[r2SCAN meta-GGA] P at the Σ13 (431)[-111] symmetric tilt grain boundary in fcc Cu, most stable interstitial site, one solute atom per 0.98 nm² (remark: this method missed its lab check): segregation energy ΔE_seg from a bulk Cu substitutional site (negative if bound) = -0.64 eV